* the second transition state in the aqueous cleavage of the Sn-O bond of Sn(OH)3-OGa(OH)2(H2O) (a cluster model of an oxide of In, Ga, Zn or Sn, such as IGZO or ITO) by HCl, 3 further explicit waters, etchant at 1 mol/L, its parts already together, a path on which the metal first binds the new group; at this point: Sn-O breaks: ωB97M-V/SMD//B3LYP-D4 Sn-O Wiberg bond order (bond to the leaving group) 0.06, intrinsic atomic orbital charge on the central Sn 1.85 e, intrinsic atomic orbital charge on the leaving O -0.89 e
* SnF3-OSn(OH)3 cluster model of SnO2 at the second transition state of tin–oxygen bond scission by HF2⁻ in aqueous medium, 3 further explicit waters, etchant at 1 mol/L, a path on which the metal first binds the new group; at this point: Sn-F forms, Sn-O breaks and H transfer: ωB97M-V/SMD//B3LYP-D4 Sn-O Wiberg bond order (bond to the leaving group) 0.45, intrinsic atomic orbital charge on the central Sn 2.10 e, intrinsic atomic orbital charge on the leaving O -0.84 e, Sn-F Wiberg bond order (forming bond) 0.17